With r²SCAN, we obtain for an O self-interstitial in monoclinic Cs3Gd(PO4)2 (P21) a binding energy of an extra oxygen atom to the host lattice of -1.06 eV, a V(host + one O atom) − V(host) of 10.0 Å^3 and a change in total magnetization of the cell upon insertion of one O atom of 0.00 μB.
With r²SCAN, we obtain for O at an interstitial site in orthorhombic TiFeCo (Imma) a binding energy of an extra oxygen atom to the host lattice of 2.45 eV, a V(host + one O atom) − V(host) of 7.5 Å^3 and a change in total magnetization of the cell upon insertion of one O atom of 0.65 μB.
With r²SCAN, we obtain for interstitial O in CsGdO2 (P63/mmc) a binding energy of an extra oxygen atom to the host lattice of -0.33 eV, a V(host + one O atom) − V(host) of 11.1 Å^3 and a change in total magnetization of the cell upon insertion of one O atom of 0.00 μB.
With r²SCAN, we obtain for interstitial O in Cs3Rb4GdO5 (P1) a binding energy of an extra oxygen atom to the host lattice of 1.13 eV, a V(host + one O atom) − V(host) of 8.4 Å^3 and a change in total magnetization of the cell upon insertion of one O atom of 0.00 μB.